Within r2SCAN+rVV10, Pt7Ni2 (P-31m) (at 5 GPa) is found to have a mean atomic volume of 14.1 Å3/atom.
Within DFT (PBEsol), K2CdThTe2S2 (P2/m) is found to have an effective mass of electrons of 0.57 mₑ.